Calculated properties

DFT (PBEsol) run on Fe1 Mn2 Te3 [R-3c, no. 167], (0001) in-plane biaxial strain of -3% (remark: doubtful) finished: energy relative to the unstrained structure = 14.14 meV per atom
DFT (PBEsol) run on lead(II) oxide, sheet, uniaxially strained by +0.5% along a shortest lattice vector finished: energy relative to the unstrained structure = 0.104 meV per atom, 2D uniaxial stress σ (positive in tension) = 0.228 N/m
PET-OMAD-S+D3(BJ) (machine-learned potential) run on tin monoxide [Pmn21, no. 31], [001] axis strained uniaxially by -2% (remark: doubtful: it relaxed to a cell whose proportions differ from the given one's by over 8%) finished: energy relative to the unstrained structure = 0.813 meV per atom, uniaxial tensile stress (negative in compression) = -0.719 GPa
MACE-MPA-0+D3(BJ) (machine-learned potential) run on Mg5 O6 Zn1 [P31m, no. 157], shear strain of +1.5% between the [11-20] and [0001] directions finished: energy relative to the unstrained structure = 0.413 meV per atom, τ = 0.748 GPa
PET-OMat-S (machine-learned potential) run on Ag1 Au2 In1 [Pmm2, no. 25], shear strain of +2.4% between the [001] and [100] directions finished: energy relative to the unstrained structure = 0.937 meV per atom, τ = 0.651 GPa
DFT (r2SCAN) run on Ga1 In1 O3 [Cm, no. 8], [010] axis strained uniaxially by -2% (remark: doubtful: it includes the strain energy of another functional's geometry) finished: energy relative to the unstrained structure = 2.813 meV per atom
MACE-MPA-0 (machine-learned potential) run on Sn2CGe [R3m], -1% uniaxial strain along [1-100] finished: energy relative to the unstrained structure = 0.474 meV per atom, uniaxial tensile stress (negative in compression) = -0.684 GPa
PET-MAD-S 1.6 (machine-learned potential) run on Ga3Al3N4As2 [Pmm2], +2% uniaxial strain along [010] finished: energy relative to the unstrained structure = 2.623 meV per atom, uniaxial tensile stress (negative in compression) = 3.041 GPa
SevenNet-0 (machine-learned potential) run on Al2 Ni3 Ti3 [Pm, no. 6], (001) in-plane biaxial strain of -1% finished: energy relative to the unstrained structure = 1.176 meV per atom, mean in-plane stress σ∥ (positive = tensile) = -1.290 GPa
rigid-ion Morse (force field) run on BaCaTi2O6 [P4/mmm], +2% uniaxial strain along [001] finished: energy relative to the unstrained structure = 2.418 meV per atom, uniaxial tensile stress (negative in compression) = 3.111 GPa
PET-OMAD-S+D3(BJ) (machine-learned potential) run on As2 Ga7 P4 Sb1 [R3m, no. 160], [0001] axis strained uniaxially by +0.75% finished: energy relative to the unstrained structure = 0.515 meV per atom, uniaxial tensile stress (negative in compression) = 0.994 GPa
MACE-MPA-0 (machine-learned potential) run on Au3 Cu2 Pd2 Si3 [P2/m, no. 10], [010] axis strained uniaxially by +0.8% finished: energy relative to the unstrained structure = 0.191 meV per atom, uniaxial tensile stress (negative in compression) = 0.465 GPa